PBE+D4 gives the (100) surface of Na2TeO3 in Pma2 (21.2 Å film) a calculated band gap of 2.56 eV. r²SCAN gives the neutral V_N defect (next to 3 Mg and 1 Sn) in MgSnN₂ (magnesium tin nitride) in R3m, no. 160 (28 atoms per supercell, pure elements as reference) a ΔE_f of 1.15 eV.